Computed values

TiPtSe4 in C2/m, monoclinic, two-dimensional (2D) nanosheet, number of layers: 2; SOGGA; calculated band gap 0.43 eV
Hf4CN (100) in I4_1md, tetragonal, 7.5 Å thick film; HSE06; calculated band gap 0.00 eV
TlCoBiCl6 in P312, trigonal; HSE06; calculated band gap 3.97 eV
ZnAlAsS in R3m; r²SCAN; calculated band gap 1.82 eV